Simulation summary

Task: estimate the r²SCAN+U result for trigonal Sr₃Ti₂NbO₉ (P-3m1).
Answer: reflectivity at 450 nm 12 %, reflectivity at 550 nm 9 %, reflectivity at 633 nm 6 % and reflectivity at 650 nm 5 %

Q: What does hybrid DFT (HSE06) give for orthorhombic Cs₂AgCl₃ (Pnma)?
A: The calculated min. direct gap is 4.56 eV and the calculated Eg^SOC is 4.51 eV.

Task: estimate the r²SCAN+U result for AgCoIrF6 (P-31c).
Answer: magnitude of ms(Co) with SOC 2.65 Bohr magnetons

Task: estimate the DFT (r2SCAN) result for orthorhombic Ca₃RuN₃ (Cmcm).
Answer: Curie-Weiss temperature θCW -122 K

Task: estimate the DFT (r2SCAN) result for orthorhombic Ba₂CaBiO₅ (Cmc2₁).
Answer: Im ε_inter at ħω = 3 eV 0.73 and Im ε_inter at ħω = 5 eV 2.7

Q: What does DFT (r2SCAN) give for cubic Zr₆Os₇Ga₁₆ (Fm-3m)?
A: The Zr 4d partial density of states at the Fermi level per eV per Zr atom is 0.67, the Os 5d partial density of states at the Fermi level per eV per Os atom is 0.55, the Ga 4s partial density of states at the Fermi level per eV per Ga atom is 0.043 and the Ga 4p partial density of states at the Fermi level per eV per Ga atom is 0.16.

Task: estimate the r²SCAN+rVV10 result for trigonal Ba₆N₃IBr₂ (P-3m1).
Answer: calculated smallest same-k valence-to-conduction gap with SOC 1.22 eV

Q: What does DFT (r2SCAN) give for tetragonal ScRu₂Ga (P4/mmm)?
A: The Ru quadrupolar coupling constant CQ (absolute value) is 43.0 MHz, the highest NQR transition frequency for Ru is 12.9 MHz, the electric field gradient (EFG) Vzz at gallium nuclei is 3.77 ×10²¹ V/m², the EFG asymmetry parameter η at the Ga site is 0.00, the Ga quadrupolar coupling constant CQ (absolute value) is 15.6 MHz and the highest NQR transition frequency for Ga is 7.79 MHz.